First-principles data

monoclinic CO3Zr8 (space group C2/m) by r²SCAN -> incompressibility 161 GPa
cubic Ag32HfY31 (space group Im-3m) by r²SCAN -> incompressibility 74 GPa
rhombohedral Rh4Sc3Zn (space group R-3m) by r²SCAN -> incompressibility 157 GPa
tetragonal AsGa2S (space group P4/mmm) by r²SCAN -> incompressibility 85 GPa
tetragonal Al5Mn2Ta (space group I4/mmm) by r²SCAN -> incompressibility 111 GPa
orthorhombic Cu4Ge4HfY2 (space group Imm2) by r²SCAN -> incompressibility 119 GPa
rhombohedral nickel(II) stannate (space group R3c) by r2SCAN+U -> incompressibility 195 GPa
tetragonal HfTe4 (space group P4/mcc) by r2SCAN+rVV10 -> incompressibility 33 GPa
breithauptite (nickel monoantimonide) by r²SCAN -> incompressibility 125 GPa
monoclinic CClTh (space group C2/m) by r2SCAN+rVV10 -> incompressibility 43 GPa
tetragonal BeHg3Se4 (space group I-42m) by r2SCAN+rVV10 -> incompressibility 59 GPa
ZrNi2Si2 (space group I4/mmm) by GGA-PBEsol -> incompressibility 186 GPa